{"compound": "ScGaO3", "space_group": "P63/mmc", "system": "holes", "method": "HSE06 + spin-orbit coupling", "Seebeck coefficient at 900 K (doping 1e+18 per cm³) [μV/K]": 825, "Seebeck coefficient at 900 K (doping 1e+19 per cm³) [μV/K]": 627, "Seebeck coefficient at 900 K (doping 1e+20 per cm³) [μV/K]": 431, "Seebeck coefficient at 900 K (doping 1e+21 per cm³) [μV/K]": 252}